zinc-blende GaAs (F-43m), Si on Ga's site next to interstitial H, charge +1, spin 1/2, about C3v symmetry, nucleus: As with 1 H at 1.86 Å and 3 Ga at 2.43 Å, with the most spin by DD-PBE0 on HSE06 geometries (remark: this charge is never the stable one) → arsenic-75 quadrupolar coupling constant C_Q 98.5 MHz, Voronoi atomic spin population ρ 0.431 electrons
4H-carborundum (P63mc, #186), As_Si–Cl_C pair, 4H polytype, charge +1, spin 1/2, on the hexagonal site of C and the hexagonal site of Si, about Cs symmetry, nucleus: As with 3 C at 1.91 Å and 3 Si at 2.51 Å, part of the defect, 4.23 Å from the atom with the most spin by PBEsol on HSE06 geometries → arsenic-75 quadrupolar coupling constant C_Q -182 MHz, Voronoi atomic spin population ρ 0.001 electrons